DFT results

At the r²SCAN level, ZnTi2 [No. 194] (remark: doubtful: a missing or small moment may come from starting with too little spin, or none) shows a ΔHf of -0.12 eV per atom.
According to HSE, ZnMgSeS [No. 1] (-1.2% biaxial strain in the (001) plane) has a calculated Eg of 2.91 eV.
At the GGA-PBEsol level, Al2STe2 [No. 44] shows an average volume per atom of 28.4 A^3/atom.
At the r²SCAN level, SnTl2MgS4 [No. 121] shows a hole eff. mass (directional harmonic avg.) of 0.634 mₑ.
According to r²SCAN0, rhombohedral aluminum carbide has a calculated lowest direct band-gap energy E_dir of 3.890 eV.
According to PET-OMAD-S (machine-learned potential), TiMg2GeO6 [No. 146] has an average volume per atom of 10.0 A^3/atom.
At the r²SCAN level, Sr5BaO6 [No. 189] shows a conduction-band effective mass of 0.74 mₑ.
According to mBJ, In2B2PAs3 [No. 8] has a hole eff. mass (directional harmonic avg.) of 0.230 mₑ.
According to optB88-vdW, Nb3Zr3N4 [No. 155] has an average volume per atom of 13.5 A^3/atom.
At the GGA-PBEsol level, RhIrBaC2 [No. 119] (on the lattice of BaIrRhB2) shows a mean density of states in a window of roughly ±0.2 eV centred on EF of 0.334 states/eV per atom, a ħω_p (directional average) of 2.427 eV, an unscreened plasma energy in the basal plane of 2.262 eV, a c-axis Drude plasma frequency of 2.728 eV, a direction-averaged ρλ of 28.24 10⁻¹⁶ Ω m² and a ρλ perpendicular to the c-axis of 29.52 10⁻¹⁶ Ω m².
At the vdW-DF2 level, GaAg3La2 [No. 8] (remark: doubtful) shows a mean density of states in a window of roughly ±0.2 eV centred on EF of 0.840 states/eV per atom.
At the r²SCAN level, W4Zn3MgO16 [No. 3] shows a lowest zone-centre optic mode frequency (negative when imaginary) of 88.85 cm⁻¹, an average ε∞ of 4.697 and an isotropically averaged refractive index n(λ → ∞) of 2.167.
At the TPSS level, Al4Ru5W [No. 123] shows a mean density of states in a window of roughly ±0.2 eV centred on EF of 0.712 states/eV per atom.
According to HSE, Ta5W [P4/mmm] has a mean density of states in a window of roughly ±0.2 eV centred on EF of 0.987 states/eV per atom.
At the HSE level, Na2K3RbAs2 [No. 156] (-3% uniaxial strain along [11-20]) (remark: without LO-TO splitting) shows an ω_max(Γ) of 176 cm⁻¹.
At the r²SCAN+SOC level, GaAl3Ti2Lu [No. 42] shows a mean density of states in a window of roughly ±0.4 eV centred on EF of 0.799 states/eV per atom and an energy relative to the composition-weighted average of LuTi2Ga4 and LuTi2Al4 in their I4/mmm forms of -3.351 meV per atom.
At the r²SCAN level, NiCo3Ta2 [No. 166] shows a ΔHf of -0.11 eV per atom.
At the HSE level, La2MgGeO6 [No. 148] (+3% uniaxial strain along [11-20]) shows an average volume per atom of 11.9 A^3/atom.
At the HSE level, Ba2RuZnO6 [Fm-3m] (-1% uniaxial strain along [111]) (remark: not the ground state; doubtful: the cells may be in different spin or electronic states, so their differences needn't come from the stated change) shows a calculated Eg of 0.89 eV.
According to PET-MAD-S 1.6 (machine-learned potential), Ge4SnSSe4 [No. 160] (+2.25% uniaxial strain along [1-100], other dimensions held) (remark: without LO-TO splitting) has an ω_max(Γ) of 256 cm⁻¹.
According to HSE, BaAu2Ga2 [I4/mmm] (+1.5% uniaxial strain along [001]) has an average volume per atom of 23.6 A^3/atom.
According to SevenNet-l3i5+D3(BJ) (machine-learned potential), ScFBrI [R3m] has a shear modulus (VRH average) of 5.19 GPa, an aggregate Young's modulus Y (VRH) of 14.49 GPa, a single-crystal elastic constant C11 of 50.96 GPa, a single-crystal elastic constant C12 of 45.52 GPa, a single-crystal elastic constant C13 of 4.35 GPa and a single-crystal elastic constant C33 of 28.27 GPa.
At the vdW-DF-C09 level, SnLiAs [No. 156] (remark: without LO-TO splitting) shows an ω_max(Γ) of 256 cm⁻¹.
According to r²SCAN, KBiF4 [I41/amd] (remark: doubtful) has a hole eff. mass (directional harmonic avg.) of 3.444 mₑ.